{"compound": "alpha-TeO2", "space_group": "P41212", "system": "+1.5% biaxial strain in the (100) plane", "method": "PET-OMAD-S (machine-learned potential)", "ΔE vs. the undeformed cell [meV/atom]": 1.809, "mean in-plane normal stress in the tension-positive convention [GPa]": 1.204}
{"compound": "Mg7O8Zn", "space_group": "P2/m", "system": "shear strain of +2.4% between the [100] and [010] directions", "method": "rigid-ion Morse (force field)", "ΔE vs. the undeformed cell [meV/atom]": 1.755, "τ [GPa]": 2.475}
{"compound": "Al2As2InSb", "space_group": "Imm2", "system": "uniaxially strained by -0.8% along [010]", "method": "LDA", "ΔE vs. the undeformed cell [meV/atom]": 0.462, "uniaxial stress σ (positive in tension) [GPa]": -0.734}
{"compound": "Fe3GeSn", "space_group": "R3m", "system": "ε_biax = -2.25% in the (0001) plane", "method": "MACE-MPA-0 (machine-learned potential)", "ΔE vs. the undeformed cell [meV/atom]": 13.00, "mean in-plane normal stress in the tension-positive convention [GPa]": -6.636}
{"compound": "Al4Co15", "space_group": "P4/mmm", "system": "ε_biax = -1% in the (001) plane", "method": "SevenNet-l3i5 (machine-learned potential)", "ΔE vs. the undeformed cell [meV/atom]": 0.865, "mean in-plane normal stress in the tension-positive convention [GPa]": -1.240}
{"compound": "Ge2SSe", "system": "2D slab, in-plane εxx = εyy = +2%", "method": "PBEsol", "ΔE vs. the undeformed cell [meV/atom]": 5.485, "mean in-plane stress (σxx + σyy)/2 (negative in compression) [N/m]": 1.217}
{"compound": "Au3Cu3Sn2", "space_group": "Amm2", "system": "+3% uniaxial strain along [100]", "method": "PET-OMat-S (machine-learned potential)", "ΔE vs. the undeformed cell [meV/atom]": 1.766, "uniaxial stress σ (positive in tension) [GPa]": 1.093}
{"compound": "GeHfO4", "space_group": "Cmmm", "system": "uniaxially strained by -0.8% along [001]", "method": "SevenNet-l3i5 (machine-learned potential)", "ΔE vs. the undeformed cell [meV/atom]": 0.720, "uniaxial stress σ (positive in tension) [GPa]": -2.577}
{"compound": "Co7Fe2Ni", "space_group": "P3m1", "system": "+4.5% equibiaxial strain in (0001), other strain components zero", "method": "SevenNet-l3i5 (machine-learned potential)", "ΔE vs. the undeformed cell [meV/atom]": 46.81, "mean in-plane normal stress in the tension-positive convention [GPa]": 11.06}
{"compound": "O4TiW", "space_group": "Cmmm", "system": "shear strain of +2.4% between the [100] and [001] directions", "method": "PET-OMat-S (machine-learned potential)", "remark": "doubtful: it relaxed to a cell whose proportions differ from the given one's by over 8%", "ΔE vs. the undeformed cell [meV/atom]": 1.504, "τ [GPa]": 1.874}
{"compound": "HfZrTi2O8", "space_group": "C222", "system": "+2% biaxial strain in the (100) plane, other dimensions held", "method": "PBE", "ΔE vs. the undeformed cell [meV/atom]": 11.15, "mean in-plane normal stress in the tension-positive convention [GPa]": 6.950}
{"compound": "MoS4Se4W3", "space_group": "Pmm2", "system": "ε_biax = +1% in the (010) plane", "method": "GFN1-xTB (tight binding)", "ΔE vs. the undeformed cell [meV/atom]": 2.285, "mean in-plane normal stress in the tension-positive convention [GPa]": 2.003}
{"compound": "AlAs", "system": "+2.4% [001] uniaxial strain, lateral dimensions fixed", "method": "GFN1-xTB (tight binding)", "ΔE vs. the undeformed cell [meV/atom]": 3.453, "uniaxial stress σ (positive in tension) [GPa]": 2.099}
{"compound": "In4SSeTe2", "space_group": "P3m1", "system": "ε_biax = -0.75% in the (0001) plane", "method": "PBE+D3(BJ)", "ΔE vs. the undeformed cell [meV/atom]": 0.967, "mean in-plane normal stress in the tension-positive convention [GPa]": -0.513}
{"compound": "Cl6TeTl2", "space_group": "Fm-3m", "system": "uniaxially strained by -1% along [001]", "method": "PET-MAD-S 1.6 (machine-learned potential)", "ΔE vs. the undeformed cell [meV/atom]": 0.155, "uniaxial stress σ (positive in tension) [GPa]": -0.167}
{"compound": "monoclinic CNa2O3", "system": "ε_biax = +1.5% in the (001) plane", "method": "PBE", "ΔE vs. the undeformed cell [meV/atom]": 1.549, "mean in-plane normal stress in the tension-positive convention [GPa]": 1.570}